DFT results

| crystal | space group | case | functional | density of states within about 0.2 eV of the Fermi energy [states/eV per atom] |
|---|---|---|---|---|
| tetragonal GaSn2Sb(110) | I-42d | 4.5 Å film | r²SCAN | 0.358 |
| tetragonal MgHf4N5(001) | I4/m | 8.9 Å film | HSE12s | 0.160 |